DFT results

hydroxylated monoclinic HfO2(-111) surface (2.3 terminal OH/nm², 2.3 bridging OH/nm²), O atom (bonded to C and Si) of intact adsorbed (3-aminopropyl)triethoxysilane, adsorbate coverage of 0.76 per nm² / r2SCAN+rVV10 (remark: partly dissociated, with a bond stretched by over 18%; a bond of the surface opens) / bond distance R(O–C): 1.41 Å / bond distance R(O–Si): 1.67 Å / height along the surface normal, measured from the adsorbate-free slab's topmost heavy atom: 1.5 Å
O-precovered Ru(0001) (0.25 ML, hcp sites, 2×2), O atom (bonded to C, and to Ru of the surface) of intact adsorbed acetic acid, adsorbate coverage of 0.99 per nm² / r2SCAN+rVV10 / bond distance R(O–C): 1.24 Å / adsorbate–surface O–Ru bond length: 2.13 Å / height along the surface normal, measured from the adsorbate-free slab's topmost heavy atom: 0.9 Å
CH3-terminated amorphous SiO2 (4.1 Si-CH3 nm⁻²), O atom (in a molecule with no bond to the surface; bonded to C) of intact adsorbed CF3COOH, adsorbate coverage of 0.69 per nm² / r2SCAN+rVV10 (remark: one small patch, and a learned potential made the glass) / bond distance R(O–C): 1.20 Å / height along the surface normal, measured from the adsorbate-free slab's topmost heavy atom: -1.7 Å
TiN(111) slab capped by a complete O plane in place of the next N plane, with one O–H bond per three capping O atoms, O atom (bonded to C, and to Ti of the surface) of intact adsorbed benzaldehyde, adsorbate coverage of 1.08 per nm² / r2SCAN+rVV10 (remark: an idealized termination; a bond of the surface opens) / bond distance R(O–C): 1.38 Å / adsorbate–surface O–Ti bond length: 1.87 Å / height along the surface normal, measured from the adsorbate-free slab's topmost heavy atom: 2.4 Å
O(2×1)/Mo(110) with threefold-hollow adsorption at θ_O = 0.5, O atom (bonded to C) of intact adsorbed CO, adsorbate coverage of 0.89 per nm² / r2SCAN+rVV10 / bond distance R(O–C): 1.16 Å / height along the surface normal, measured from the adsorbate-free slab's topmost heavy atom: 1.7 Å
p(2×2) asymmetric-dimer reconstruction of clean Si(100), O atom (bonded to C and Ti; one of 2 alike) of intact adsorbed Ti(OMe)4, adsorbate coverage of 0.85 per nm² / r2SCAN+rVV10 / bond distance R(O–C): 1.40 Å / bond distance R(O–Ti): 1.78 Å / height along the surface normal, measured from the adsorbate-free slab's topmost heavy atom: 3.0 Å
NH2/NH-terminated β-Si3N4(0001) with 6.0 NH2 nm⁻² and 6.0 NH nm⁻², O atom (in C8H10O2Ru; bonded to C; one of 2 alike) of the adsorbed product of the step Ru(dmbd)(CO)3 → Ru(dmbd)(CO)2* + CO (dmbd = 2,3-dimethylbutadiene), adsorbate coverage of 0.67 per nm² / r2SCAN+rVV10 (remark: the product may have lower forms) / bond distance R(O–C): 1.16 Å / height along the surface normal, measured from the adsorbate-free slab's topmost heavy atom: 2.2 Å
bare amorphous InGaZnO4, O atom (in C5HF6O2; bonded to C, and to Zn of the surface) of reacted hexafluoroacetylacetone (enol) (split into C5HF6O2 (on In and Zn) and H (on O)), coverage 0.86 per nm² / r2SCAN+rVV10 (remark: one small patch, and a learned potential made the glass; other products may be lower) / bond distance R(O–C): 1.24 Å / adsorbate–surface O–Zn bond length: 1.99 Å / height along the surface normal, measured from the adsorbate-free slab's topmost heavy atom: 0.3 Å
Ir(111)-(2×2) with 0.25 ML of O in fcc sites, O atom (bonded to C, and to Ir of the surface) of intact adsorbed HCOOH, adsorbate coverage of 0.98 per nm² / r2SCAN+rVV10 / bond distance R(O–C): 1.23 Å / adsorbate–surface O–Ir bond length: 2.14 Å / height along the surface normal, measured from the adsorbate-free slab's topmost heavy atom: 0.9 Å
4H-carborundum, substitutional Mg on the Si site next to an O interstitial, polytype 4H, defect charge -2, local symmetry C1 / RPBE at r2SCAN's lattice / O-C bond distance at the defect site: 1.417 Å
hydroxylated α-Al2O3(0001) termination with 15.3 μ-OH/nm², O atom (in C3H8AlO2; bonded to C and Al; accepting an H bond from O) of the adsorbed product of the step O-AlMe(OiPr)* + H2O → O-Al(OH)(OiPr)* + CH4 (earlier: AlMe2(OiPr) monomer binds at O-H and loses Me as CH4), adsorbate coverage of 0.73 per nm² / r2SCAN+rVV10 (remark: the product may have lower forms) / bond distance R(O–C): 1.40 Å / bond distance R(O–Al): 1.81 Å / H···A distance as acceptor A in O–H···A: 1.71 Å / height along the surface normal, measured from the adsorbate-free slab's topmost heavy atom: 2.1 Å
bare W(110) surface, O atom (bonded to C, and to W of the surface; accepting an H bond from O) of intact adsorbed acetylacetone (enol), adsorbate coverage of 0.88 per nm² / r2SCAN+rVV10 / bond distance R(O–C): 1.39 Å / adsorbate–surface O–W bond length: 2.01 Å / H···A distance as acceptor A in O–H···A: 1.65 Å / height along the surface normal, measured from the adsorbate-free slab's topmost heavy atom: 2.1 Å